With rev-vdW-DF2, we obtain for Mo((CH3)3CN)2(N(CH3)2)2 adsorbed on Mo(321) precovered with 5.4 Si per nm² (surface cell area 1.67 nm²) (remark: this method missed its lab check on clean surfaces; an adsorbed state may be short-lived; the clean surface was searched harder than the layer) a change in E_ads with respect to the pristine surface (positive = less strongly bound) of 1.72 eV. Calculations on O-precovered Ir(111) (9.7 O per nm²) with adsorbed N₂ (surface cell area 1.03 nm²) with optB88-vdW//rev-vdW-DF2 (remark: the same calculation in rev-vdW-DF2 missed its lab check on clean surfaces; the search may have missed a lower arrangement of the layer; it binds differently on the clean surface) yield a change in E_ads with respect to the pristine surface (positive = less strongly bound) of 0.41 eV. With rev-vdW-DF2, we obtain for Ru(C2H5)Cp(CO)2 adsorbed on Ru(10-15) precovered with 11.8 H per nm² (1.69 nm² cell) (remark: this method missed its lab check on clean surfaces; it binds differently on the clean surface) a change in E_ads with respect to the pristine surface (positive = less strongly bound) of 1.44 eV.